hydroxylated monoclinic HfO2(001), with 7.6 bridging OH per nm², C atom (in C2H5Zn; bonded to 3 H and C) of the adsorbed product of the step O-H* + ZnEt2 → O-ZnEt* + C2H6, coverage 0.95 per nm² / r²SCAN on r²SCAN+rVV10 geometries (remark: the product may have lower forms) / ground-state Bader charge of C: 0.06 e / C Bader charge (core-hole state, incl. hole charge): -1.06 e / extra electrons in the adsorbate's Bader volumes with the core hole relative to the ground state (overestimate of charge transfer): 0.11
amorphous Al2O3 with a surface OH density of 7.2 nm⁻², C atom (in a molecule with no bond to the surface; bonded to H, 2 C and Ru; one of 10 alike) of intact adsorbed RuCp2, coverage 0.90 per nm² / r²SCAN on r²SCAN+rVV10 geometries (remark: one small patch, and a learned potential made the glass; the surface is metastable, as it has a lower form) / ground-state Bader charge of C: -0.13 e / C Bader charge (core-hole state, incl. hole charge): -1.23 e / extra electrons in the adsorbate's Bader volumes with the core hole relative to the ground state (overestimate of charge transfer): 0.06 / CLS_max − CLS_min for C 1s over like atoms (initial state): 0.17 eV